{"formula": "Ca2MgO3", "sg": "P-3m1, No. 164", "case": "Cu substituting for Mg, 1 in 4", "xc": "r2SCAN", "lattice constant a [Å]": 3.263, "lattice constant c [Å]": 7.953, "mean distance from the doped site to its 6 nearest neighbours [Å]": 2.240, "change in volume per atom [%]": -0.210}
{"formula": "BaNiGa2(11-20) slab", "sg": "R-3m, No. 166", "case": "8.3 Å film", "xc": "PBEsol", "work function [eV]": 3.18}
{"formula": "Cu2SiO3(110) slab", "sg": "Cmc21, No. 36", "case": "4.7 Å film", "xc": "sX-LDA", "calculated smallest direct gap [eV]": 3.185}
{"formula": "4H-SiC", "sg": "P63mc", "case": "Nb substituting for Si (site 1 of 2), 1 in 16", "xc": "PET-OMat-S (machine-learned potential)", "substitution energy [eV]": 2.62}
{"formula": "Zr3Te", "sg": "P4/mmm, No. 123", "xc": "r2SCAN", "lattice constant a [Å]": 3.742, "lattice constant c [Å]": 6.444}
{"formula": "rock-salt ScSe", "sg": "Fm-3m, No. 225", "case": "Zn substituting for Sc, 1 in 16", "xc": "vdW-DF-cx", "remark": "doubtful: it includes the strain energy of another functional's geometry", "substitution energy [eV]": 2.34}
{"formula": "Y2TeS", "sg": "R3m, No. 160", "xc": "MACE-MPA-0 (machine-learned potential)", "elastic constant C44 [GPa]": 58.72, "Poisson's ratio (Hill average)": 0.242, "longitudinal speed of sound in a polycrystal [km/s]": 5.010, "transverse speed of sound in a polycrystal [km/s]": 2.922, "elastic Debye temperature [K]": 328.8}
{"formula": "ScAg2Sb", "sg": "P4/mmm, No. 123", "xc": "PBEsol", "density of states within about 0.4 eV of the Fermi level [states/eV per atom]": 0.348}